formula; system; functional; result
AlI adsorbed on Al-terminated Al3Ta(110) precovered with 17.2 Al per nm²; 1.4 nm² cell; rev-vdW-DF2; "shortest bond from adsorbate Al to surface Al 2.69 Å; Al-I bond length within the adsorbate 2.53 Å"
AlCp adsorbed on Al-terminated Ni2Al3(10-11); -; rev-vdW-DF2; "shortest bond from adsorbate Al to surface Al 2.69 Å; longest Al-C bond length within the adsorbate 2.40 Å; longest C-C bond length within the adsorbate 1.43 Å"
AlF adsorbed on Al-terminated D023-ZrAl3(110); -; rev-vdW-DF2; "shortest bond from adsorbate Al to surface Al 2.57 Å; Al-F bond length within the adsorbate 1.68 Å"